{"compound": "amorphous SiO2 with a surface OH density of 4.1 nm⁻²", "system": "C atom (in C6H6N; bonded to 2 C and N) of the adsorbed product of the step OH* + aniline → NHPh* + H2O, adsorption density 0.69 nm⁻²", "method": "PBEsol ΔSCF on r²SCAN+rVV10 geometries", "remark": "not checked against measurements; one small patch, and a learned potential made the glass; the surface is metastable, as it has a lower form; the product may have lower forms", "C 1s XPS chemical shift with respect to aniline in the gas phase (C bonded to N and 2 C) [eV]": -0.06}